According to HSE06 hybrid DFT, a (11-20)-oriented HfZrO surface (space group P3m1, No. 156) (4.8 Å thin film) has a computed bandgap energy of 0.00 eV.